| compound | space group | case | theory | remark | result |
|---|---|---|---|---|---|
| α-quartz SiO2(0001) with 9.7 F per nm², after adsorption of 4.2 HF per nm² | - | in-plane supercell area: 1.44 nm2 | r2SCAN+rVV10 | a rebuilt layer, which a real surface needn't reach; from a provisional projection | average ICOHP per intact O–Si backbond prior to modification, for raised surface O coordinated to 1 added H -9.05 eV; ⟨ICOHP⟩ of intact O–Si back bonds after modification (lifted surface O carrying 1 added H) -9.54 eV |
| amorphous In-Ga-Zn oxide (In:Ga:Zn = 1:3:6) | - | O atom (neighbours Ga at 1.95 Å (which has 4 O), Zn at 2.02 Å (5 O), Zn at 2.11 Å (4 O), Zn at 2.24 Å (4 O); 1.94 Å from the defect) at an O vacancy holding one H (charge 0; as H on metal; the missing O was bonded to 1 Ga and 3 Zn; nearest metals Zn at 1.5 Å, Ga at 2.0 Å, Zn at 2.5 Å, Ga at 3.1 Å and Zn at 3.1 Å) | LAK on r2SCAN geometries | a learned potential made the glass; this form is never the stable one in HSE06 | s-orbital spin population in the atom's PAW sphere 0.009 electrons; p-projected spin density integrated over the atomic PAW sphere 0.126 electrons |
| orthorhombic Pbca (antipolar) Hf0.5Zr0.5O2 doped with Sr at a 3.12% cation-site fraction and O-deficient through 1.56% compensating and 1.56% uncompensated O-site vacancies | - | zero stress, one Zr16Hf15SrO62 special quasirandom structure (SQS) | r²SCAN | not checked against measurements | shortest pseudocubic lattice parameter 5.034 Å; intermediate pseudocubic lattice parameter 5.108 Å; length of the longest pseudocubic cell edge 5.263 Å |
| germanium | - | P–S defect pair (P_Ge–S_Ge), at the measured lattice, charge +1, atom: S with 3 Ge at 2.37 Å, part of the defect | r²SCAN | - | ground-state Bader charge of S -0.79 e |
| a bilayer of GaSe-type Ga2SeTe (Te-Ga-Ga-Se from the bottom) on ZrSe2 midway between AbC AccA and AbC BaaB stacking | - | sites lettered from the bottom, anions in capitals, strained to a common lattice | DFT-LDA | not checked against measurements; rough, as the gap is nearly or fully closed | energy relative to AbC AccA stacking 33.02 meV per unit cell; interlayer spacing d (between the facing atomic planes) 3.204 Å; change in electrostatic potential from the bottom vacuum to the top vacuum 145.0 mV |
| gallium mononitride | - | Be–vacancy defect pair (Be_Ga–Va_Ga), charge -2, spin 1, about C1 symmetry, nucleus: N with 3 Ga at 1.92 to 1.93 Å, 3.63 Å from the atom with the most spin | PBEsol on HSE06 geometries | - | isotropic hyperfine parameter A_iso of ¹⁴N 11.7 MHz; dipolar hyperfine coupling T of ¹⁴N (A∥ = A_iso + 2T) 14.1 MHz; C_Q(¹⁴N) 2.19 MHz; atomic spin population (Voronoi partitioning) 0.621 electrons |
| the aqueous cleavage of the Hf-O bond of Hf(OH)3-OY(OH)2(H2O) (a cluster model of doped or mixed HfO2) by HF | - | 3 further explicit waters, etchant at 1 mol/L, a path on which the metal first binds the new group | LC-ωPBE-D3(BJ)/SMD//B3LYP-D4 | this method missed its lab check; a structure keeps a stray imaginary mode; the metal has fewer neighbors than in many solids, so may react far more easily than its film; the metal may hold too few waters; ωB97M-V's barriers on metals are below measured ones; forms with a further bridge, which can be much lower, were left out | Δ‡G at 25 °C (greatest increase from the reactants or any preceding local minimum) 53.2 kJ mol⁻¹; common logarithm of the transition-state theory (TST) rate per bond per second in 1 molar etchant at 25 °C 3.5 |
| sublimation 1/2 Os2(C5Me5)2H4(s) → OsC10H17(g) | - | molecular solid crystallizing in P2/c, primitive cell containing 2 formula units | rev-vdW-DF2 | this method missed its lab check on differences between like compounds | zero-point energy change on sublimation -7.3 kJ mol⁻¹ |
| InGaZnO4 (amorphous, surface OH: 6.9 nm⁻²) | - | band of the Al-Cl stretch of Cl bonded to Al (one mode per cell) at the reacting site before the step O-H* + O-AlCl2* → (O)2AlCl* + HCl (earlier: AlCl3 monomer binds at O-H and loses Cl as HCl), slab model with a cell area of 1.2 nm² | GGA-PBEsol | not checked against measurements; one small patch, and a learned potential made the glass; other bonds also changed, which the equation doesn't show | infrared intensity per cell for polarization perpendicular to the surface 39 km/mol |
| orthorhombic silicon carbodiimide nitride | Aea2 | Cr at an interstitial site, Cr chemical potential of -1.75 eV relative to its elemental reference | r2SCAN with HSE06 band edges | a lower state may be missing; the host itself is unstable; the chemical potentials are unsure; an unsure finite-size correction; not checked against measurements | formation energy in the +3 charge state with the Fermi level at the valence band maximum -1.43 eV; formation energy in the +2 charge state with the Fermi level at the valence band maximum -1.38 eV; formation energy in the -3 charge state with the Fermi level at the valence band maximum 17.76 eV; formation energy in the -4 charge state with the Fermi level at the valence band maximum 23.43 eV |
| monoclinic hafnium(IV) oxide | - | W at an interstitial site, spin state with total moment 1 μB for defect charge +1 and 0 μB for defect charge 0 | DD-r2SCAN | the spin is unsure; the host also self-traps holes; such values missed their lab check | 0 K emission peak width (FWHM) for capture of a VBM hole by the 0 charge state 0.48 eV |
| α-aluminum(III) oxide | - | Ga–N defect pair (Ga_Al–N_O), charge 0, spin 1/2, about C1 symmetry, nucleus: O with 4 Al at 1.86 to 1.97 Å, 2.83 Å from the atom with the most spin | HSE | - | p-projected spin magnetization within the atom's PAW sphere 0.011 electrons |
| a-SiBCN (8 at.% H, Si28B24N54C8H10 supercell) | - | reaction Si-C + CH3OH → Si-OCH3 + H-C of one molecule with one Si-C bond, single site chosen for a low-energy transition state: bond length 1.93 Å, Si under attack with 3 N and 1 C neighbors, departing C with 2 B and 2 Si neighbors and angles to the bond of 95°, 112° and 129° | PBE0-D3(BJ) on r2SCAN+rVV10 geometries | barely checked against measurements; the glass is a bond-switching model; this glass's gap and easiest reactions may be those of defects; probably about 0.2 eV too low, to judge by coupled cluster on molecules | TS energy (relative to the isolated molecule and bare glass) 0.76 eV; energy barrier relative to the most stable pre-reaction complex at the bond 1.12 eV |
| the aqueous oxidation of the Si-Ge bond of Si(OH)-Ge at a corner of a ten-atom cage cut from silicon and capped with H, as on a (111) face, with Si elsewhere (a cluster model of SiGe) by HO2⁻ | - | 3 further explicit waters, etchant at 1 mol/L, multistep oxidation | ωB97M-V/SMD//B3LYP-D4 | this method missed its lab check | Gibbs free energy of the reactant complex relative to the separated reactants at 25 °C -18.5 kJ mol⁻¹; free energy of the Si–O bond-forming transition state TS1 relative to the isolated reactants at 25 °C 21.8 kJ mol⁻¹; free energy ΔG of the reaction intermediate referenced to infinitely separated reactants (adduct, 25 °C) -7.8 kJ mol⁻¹; Gibbs energy at 25 °C of the 2nd TS (forming bond Ge–O, breaking bonds Si–Ge and O–O) minus that of the separated reactants 16.3 kJ mol⁻¹; free energy of the product complex with respect to the isolated reactants at 25 °C -433.4 kJ mol⁻¹ |
| zinc monoxide | - | Ir at the Zn position, spin state with total moment 0 μB for defect charge +3 and 1 μB for defect charge +2 | HSE | such values missed their lab check | ΔE_rel at q = +3, initial geometry q = +2 1.07 eV; Huang-Rhys parameter for charge state +3, from the relaxed geometry of charge state +2 36; ħω_eff, charge state q = +3, along the +3/+2 configuration coordinate 26 meV; ΔE_rel at q = +2, initial geometry q = +3 1.21 eV; Huang-Rhys parameter for charge state +2, from the relaxed geometry of charge state +3 39; ħω_eff, charge state q = +2, along the +3/+2 configuration coordinate 28 meV |
| Zn-doped Σ5 (310)[001] symmetric tilt grain boundary in fcc Ir | - | solute concentration per unit boundary area: 1.07 nm⁻² | GGA-PBEsol | the same calculation in r2SCAN missed its lab check | energy change on moving the solute from its most stable bulk Ir site to the most stable segregation site (negative if bound) -0.36 eV |